| Compound | Space group | System | Theory | Remark | Result | measured |
|---|---|---|---|---|---|---|
| Ga2PtRh3 | P-3m1, No. 164 | on the lattice of Rh3NiGa2 | hybrid DFT (HSE06) | - | density of electronic states g(E) within roughly 0.2 eV on either side of the Fermi level 0.342 states/eV per atom | - |
| NbRu3Si4 | R3 | on the lattice of NbCo3Si4 | DFT (PBEsol) | - | density of electronic states g(E) within roughly 0.2 eV on either side of the Fermi level 0.484 states/eV per atom | - |
| Cu3NbTaW | Pm, No. 6 | - | HSE12 | - | density of electronic states g(E) within roughly 0.2 eV on either side of the Fermi level 0.543 states/eV per atom | - |
| RhAl3 | Pm-3n | - | DFT (r2SCAN) | - | density of electronic states g(E) within roughly 0.2 eV on either side of the Fermi level 0.155 states/eV per atom; arithmetic mean of the Voigt and Reuss shear moduli 98.38 GPa; polycrystalline Young's modulus (Hill) 242.6 GPa; elastic stiffness constant C11 308.1 GPa; elastic stiffness constant C12 73.01 GPa; elastic stiffness constant C44 87.33 GPa | - |
| GeIrPt | P-62m, No. 189 | - | rev-vdW-DF2 | - | density of electronic states g(E) within roughly 0.2 eV on either side of the Fermi level 0.849 states/eV per atom | - |
| Al2CaNi3 | P6/mmm, No. 191 | at 4 GPa | DFT-LDA | doubtful | density of electronic states g(E) within roughly 0.2 eV on either side of the Fermi level 0.376 states/eV per atom | - |
| CoMo2 | I4/mcm, No. 140 | on the lattice of Ta2Co | DFT (r2SCAN) | - | density of electronic states g(E) within roughly 0.2 eV on either side of the Fermi level 1.128 states/eV per atom; Drude ħω_p (rms average over x, y and z) 3.675 eV; ħω_p,ab 3.465 eV; c-axis Drude plasma frequency 4.064 eV; bulk resistivity × MFP, directional mean 9.682 10⁻¹⁶ Ω m²; in-plane ρ_0 × λ (⊥ c) 10.81 10⁻¹⁶ Ω m² | - |
| EuC2 (europium dicarbide) | I4/mmm, No. 139 | - | DFT (r2SCAN) | - | density of electronic states g(E) within roughly 0.2 eV on either side of the Fermi level 1.536 states/eV per atom; Fermi velocity averaged over the Fermi surface 0.809 10⁵ m/s; near-E_F spin polarization 93.32 %; highest spin magnetic moment among all atomic sites 6.568 μ_B | - |
| CuTi2W | P4/mmm, No. 123 | - | vdW-DF-C09 | - | density of electronic states g(E) within roughly 0.2 eV on either side of the Fermi level 0.968 states/eV per atom; Fermi velocity averaged over the Fermi surface 3.375 10⁵ m/s | - |
| MnNaSb | P4/nmm, No. 129 | - | DFT (r2SCAN) | not the ground state | density of electronic states g(E) within roughly 0.2 eV on either side of the Fermi level 0.134 states/eV per atom; near-E_F spin polarization -37.57 %; highest spin magnetic moment among all atomic sites 4.613 μ_B | ordered moment = 4.08 μB (PbFCl type, for Mn, extrapolated to 0 K) |
| Nb4B2SnTe | P-6m2 | +2.4% uniaxial strain along [11-20] | rev-vdW-DF2 | - | density of electronic states g(E) within roughly 0.2 eV on either side of the Fermi level 0.402 states/eV per atom; E_strained − E_unstrained 4.858 meV/atom; tension-positive uniaxial stress 4.136 GPa | - |
| Ir7Zr | Fm-3m, No. 225 | - | rVV10 | - | density of electronic states g(E) within roughly 0.2 eV on either side of the Fermi level 0.802 states/eV per atom | - |
| Ga4InP2Sb3 | R3m, No. 160 | at 4 GPa | DFT-LDA | - | density of electronic states g(E) within roughly 0.2 eV on either side of the Fermi level 0.031 states/eV per atom | - |
| AlAuNi2 | P4/mmm, No. 123 | on the lattice of Ni2AuGa | rSCAN | doubtful: the average over energy may be far from the value at the Fermi level itself, and can even change the other way | density of electronic states g(E) within roughly 0.2 eV on either side of the Fermi level 0.324 states/eV per atom | - |
| Nb2PtNi | I4/mmm | - | N12 | - | density of electronic states g(E) within roughly 0.2 eV on either side of the Fermi level 0.785 states/eV per atom; Fermi velocity averaged over the Fermi surface 4.795 10⁵ m/s | - |
| Al3NiRu2 | P4/mmm, No. 123 | on the lattice of Ru2RhAl3 | AM05 | - | density of electronic states g(E) within roughly 0.2 eV on either side of the Fermi level 0.590 states/eV per atom | - |
| NbTa3W2 | Cmm2, No. 35 | - | DFT (r2SCAN) | - | density of electronic states g(E) within roughly 0.2 eV on either side of the Fermi level 0.943 states/eV per atom; Drude ħω_p (rms average over x, y and z) 7.009 eV; bulk resistivity × MFP, directional mean 6.533 10⁻¹⁶ Ω m² | - |
| MoPt2Ni | P4/mmm | - | HSE12s | - | density of electronic states g(E) within roughly 0.2 eV on either side of the Fermi level 0.662 states/eV per atom; Fermi velocity averaged over the Fermi surface 6.073 10⁵ m/s | - |
| Ti4C5 | I4/m | on the lattice of Ti4O5 | TM | - | density of electronic states g(E) within roughly 0.2 eV on either side of the Fermi level 0.381 states/eV per atom | - |
| Ge5Pb | P3m1, No. 156 | - | DFT (r2SCAN) | - | density of electronic states g(E) within roughly 0.2 eV on either side of the Fermi level 0.098 states/eV per atom | - |
| Ir2MgTa | I4/mmm, No. 139 | - | rev-vdW-DF2 | - | density of electronic states g(E) within roughly 0.2 eV on either side of the Fermi level 0.250 states/eV per atom; Fermi velocity averaged over the Fermi surface 7.331 10⁵ m/s | - |
| La3P2Te | Immm | - | LDA (VWN) | - | density of electronic states g(E) within roughly 0.2 eV on either side of the Fermi level 0.349 states/eV per atom | - |
| AuCa2CuP2 | P-6m2, No. 187 | +1% biaxial strain in the (10-10) plane | DFT-LDA | - | density of electronic states g(E) within roughly 0.2 eV on either side of the Fermi level 0.221 states/eV per atom | - |
| La2AgZn3 | P-6m2 | - | DFT (PBEsol) | - | density of electronic states g(E) within roughly 0.2 eV on either side of the Fermi level 0.812 states/eV per atom; Drude ħω_p (rms average over x, y and z) 3.954 eV; ħω_p,ab 3.926 eV; bulk resistivity × MFP, directional mean 14.03 10⁻¹⁶ Ω m²; in-plane ρ_0 × λ (⊥ c) 14.69 10⁻¹⁶ Ω m² | - |